Computed values

According to HSE06, as a correction to r²SCAN, a (112)-oriented surface of orthorhombic yttrium oxytungstate (Y2WO6) in P2_12_12_1 (remark: from the mean of two faces 0.5 eV apart; about 0.4 eV less on a face of like energy) has an EA (HSE06) of 2.97 eV and an IP (HSE06) of 8.07 eV.

According to HSE06, as a correction to r²SCAN, a (10-14)-oriented surface of rhombohedral lanthanum oxynitrate (LaO(NO3)) in R32 has an EA (HSE06) of 3.30 eV.